Compound; Symmetry; Functional; Formation energy [eV per atom]
monoclinic Hf3 N7 Nb4; C2/m; DFT (PBEsol); -1.51